First-principles data

formula & space group & system & theory & remark & fraction of the mode's kinetic energy on one of the two N atoms of the defect & proportion of the vibrational mode's kinetic energy carried by the other atom of the defect's N pair \\
\hline
InGaZnO$_{4}$ & P2/m, #10 & N–N complex (N$_{\mathrm{O}}$–N$_{\mathrm{O}}$), Ga and Zn ordered in rows, charge +3, C1 symmetry, local vibrational mode: the only one found about its light atoms, mainly a stretch of N-N & DFT-r2SCAN & further local modes may be missing & 0.51 & 0.49 \\